compound & symmetry & functional & crystal density [g/cm^3] & ⟨d$_{NN}$⟩ [Å] & a-axis lattice constant [Å] & unit-cell edge length c [Å] & average distance from the Ti site to its 6 nearest neighbors [Å] \\
\hline
TaTiN2 & P-6 & GGA-PBE & 9.667 & 2.069 & 5.164 & 5.732 & 2.137 \\